First-principles data

| Formula | Space group | System | Theory | Remark | Result |
|---|---|---|---|---|---|
| CuAu-ordered Al0.5Ga0.5N | - | -1% (001) biaxial strain | PET-MAD-S 1.6+D3(BJ) (machine-learned potential) | without LO-TO splitting | highest-frequency Γ mode without LO–TO splitting 717 cm-1 |
| trigonal Al3P2As | #156 | under uniaxial strain of +1% in the [0001] direction | PBEsol | - | mean strain normal to the load axis -0.212 % |
| tetragonal ZrAl2MgO6 | #123 | - | PBE | doubtful: it includes the strain energy of another functional's geometry | heat of formation -2.67 eV per atom |
| In3AlN4 | Pm | -1% uniaxial strain along [100] | PBEsol | - | harmonic mean of the directional hole effective masses 0.186 m0; ΔE vs. the undeformed cell 0.972 meV atom⁻¹; applied uniaxial stress (σ > 0 for tension) -2.089 GPa |
| tetragonal NbZrCN | #99 | - | PBE | - | cell parameter a 3.220 Å; c-axis length 18.18 Å; ρ 7.407 g/cm3; mean nearest-neighbor separation 2.248 Å; distance from niobium to the closest atom in its first coordination shell 2.203 Å; distance from niobium to the furthest atom in its first coordination sphere 2.333 Å |
| gamma-Ge3N4 | - | - | PBE | doubtful | structural energy difference relative to the P63/m form 72.89 meV atom⁻¹ |
| trigonal Sc2Y2La2O9 | #156 | - | PBE | - | average electron effective mass 1.62 m0 |
| rhombohedral ordered In0.5Ga0.5P0.25Sb0.75 | #160 | - | PET-OMAD-S (machine-learned potential) | - | G_H 20.97 GPa; modulus of elasticity (Hill average) 54.80 GPa; second-order elastic constant C11 74.04 GPa; second-order elastic constant C12 30.74 GPa; second-order elastic constant C13 30.22 GPa; second-order elastic constant C33 97.10 GPa |